•Si≡Si3 defect near the HfSiO<sub>4</sub>/Si(001) interface, 0.6 Å into the Si from interface 1, the upper (001) face of Si against HfSiO4, total charge 0, reaction: Si• + H2S → Si-SH + H by LC-ωPBE (remark: one path at one site in one model; a route with other bond changes is lower; the released atom ends up bonded, not free; an end point may not be fully relaxed; more than one step, with one saddle converged; not checked against measurements) => saddle-point energy relative to the neutral dangling bond and H<sub>2</sub>S at infinite separation 1.44 eV